1. tantalum impurity at the CSL Σ9 (114)[1-10] symmetric tilt boundary in fcc copper, most stable site, solute coverage of 1 atom per 1.08 nm²: r2SCAN minimum Ta-Cu distance from the solute 2.59 Å, q_Bader of the Ta solute 1.21 e, V_Vor(Ta solute) 13.3 Å^3